DFT results

Formula, Space group, System, Functional, Result
monoclinic ordered Mg0.2Cd0.4Zn0.4O, Cm, -, BEEF-vdW, formation energy per atom -1.55 eV per atom
BaMnOsO6, P312, spins parallel, HSE06 hybrid DFT, theoretical band-gap energy 0.00 eV